Computed values

bare monoclinic HfO2(001), surface O atom (bonded to 2 Hf, and to Si of the adsorbate; 0.1 Å above the adsorbate-free surface's top heavy atom) beside reacted SiMe3(NHSiMe3) (split into C3H10NSi (on Hf) and C3H9Si (on O)), coverage 0.95 per nm² by PBEsol ΔSCF on r2SCAN+rVV10 geometries (remark: its lab check passed, but had no case like this; the surface is metastable, as it has a lower form; other products may be lower) → O 1s core-level binding energy (CLBE, from the surface's pre-adsorption vacuum level, aligned to one measured peak) 536.96 eV, O 1s CLS relative to the substrate component 0.78 eV
low-cristobalite SiO2 (101) facet terminated by single silanols at 4.9/nm², surface O atom (bonded to Si, and to Sb of the adsorbate; 0.4 Å below the adsorbate-free surface's top heavy atom) beside the adsorbed product of the step O-Sb(NMe2)2* + H → O-Sb(NMe2)(NMeCH2)* + H2 (earlier: Sb(NMe2)3 binds at O-H and loses NMe2 as HNMe2), coverage 0.61 per nm² by PBEsol ΔSCF on r2SCAN+rVV10 geometries (remark: its lab check passed, but had no case like this; the product may have lower forms; less sure, as electrons probably drifted into a level that the hole pulls down) → O 1s core-level binding energy (CLBE, from the surface's pre-adsorption vacuum level, aligned to one measured peak) 536.87 eV, O 1s CLS relative to the substrate component -1.07 eV